Q: What does HSE06 give for Li3TlGa2O6 (Pc)?
A: The calculated band gap is 2.67 eV.

Task: estimate the HSE06 result for Sr4SmAsS4 (I4/m) (remark: 4f levels left out).
Answer: calculated band gap 1.73 eV

Task: estimate the HSE06 result for GeH2TeO6 (P1, #1).
Answer: calculated band gap 4.17 eV

Q: What does HSE06 give for Sn2MgCa2Li2Te6 (R-3m, #166)?
A: The calculated band gap is 1.30 eV.

Task: estimate the r2SCAN result for Ga3Fe19GeTe4 (Pmm2, #25).
Answer: calculated band gap 0.00 eV

Q: What does an optimally tuned hybrid with spin-orbit coupling give for anorpiment (arsenious sulfide) (P-1, #2)?
A: The calculated band gap is 2.95 eV.
Experiment gives As2S3 (amorphous) an optical gap of 2.32 eV (298 K, Tauc gap).

Q: What does DD-r2SCANH with spin-orbit coupling give for NbCd2Li3O6 (Fddd, #70)?
A: The calculated band gap is 5.25 eV.

Q: What does HSE06 give for Zr2Sc2CuRbF16 (P-1, #2)?
A: The calculated band gap is 4.03 eV.

Task: estimate the HSE06 result for Zr6ScMgLi13N14 (P3, #143).
Answer: calculated band gap 2.89 eV

Q: What does DD-r2SCANH with spin-orbit coupling give for GaRbH3 (P-62m, #189)?
A: The calculated band gap is 5.25 eV.

Q: What does an optimally tuned hybrid with spin-orbit coupling give for Ba3Ge2Si2Te (I-42m)?
A: The calculated band gap is 1.21 eV.

Q: What does DD-RSH-CAM with spin-orbit coupling give for Tl3CsF4 (P4/nmm, #129)?
A: The calculated band gap is 4.98 eV.

Task: estimate the HSE06 result for SnCd30Se21S11 (Cm, #8).
Answer: calculated band gap 1.44 eV

Q: What does HSE06 give for Tl2SbF7 (P-1, #2)?
A: The calculated band gap is 4.50 eV.

Task: estimate the DD-RSH-CAM with spin-orbit coupling result for Ba4O(O2)3 (C2/m).
Answer: calculated band gap 5.75 eV

Task: estimate the r2SCAN result for AlOsRu6Ti6 (R-3, #148).
Answer: calculated band gap 0.00 eV

Task: estimate the HSE06 result for ZnSb2O4 (Pbcm).
Answer: calculated band gap 3.08 eV

Task: estimate the HSE06 result for potassium metatitanate (Cmce, #64).
Answer: calculated band gap 5.74 eV

Q: What does OFR2 give for PbTi2N (P63/mmc, #194)?
A: The calculated band gap is 0.00 eV.

Task: estimate the HSE06+D3 result for lithium hexafluorobismuthate (R-3, #148).
Answer: calculated band gap 5.46 eV

Task: estimate the HSE06 result for Nb3YO9 (P21, #4).
Answer: calculated band gap 4.49 eV

Task: estimate the HSE06 result for Al4ZrC4 (P-3m1, #164).
Answer: calculated band gap 0.28 eV

Task: estimate the HSE06 result for NiMg4O6 (C2/m, #12) (non-spin-polarized).
Answer: calculated band gap 2.82 eV

Q: What does HSE06 give for InBaI3 (Pnma, #62)?
A: The calculated band gap is 3.02 eV.

Task: estimate the HSE06 result for Al6BaLi4O12 (I-43m, #217).
Answer: calculated band gap 4.72 eV

Task: estimate the HSE06 result for Al16Mg8O31 (R3m, #160).
Answer: calculated band gap 3.28 eV

Task: estimate the r2SCAN+rVV10 result for MoWTaTlSe6 (P-6, #174).
Answer: calculated band gap 0.91 eV

Task: estimate the r2SCAN0 result for Hf15LaSr16O47F (P1, #1).
Answer: calculated band gap 6.79 eV

Task: estimate the r2SCAN result for BaAu4Zn6 (P-6m2).
Answer: calculated band gap 0.00 eV

Q: What does HSE06 give for VTa3Sb12O32 (P1, #1)?
A: The calculated band gap is 2.59 eV.

Q: What does r2SCAN give for MoMgCa2O6 (R3, #146)?
A: The calculated band gap is 2.91 eV.

Q: What does r2SCAN give for 1T-vanadium(IV) sulfide (P-3m1, #164)?
A: The calculated band gap is 0.00 eV.